Simulation summary

At the PBEsol level, SnGe3Si2N8 in Pm, no. 6 shows a volume of 12 Å^3/atom.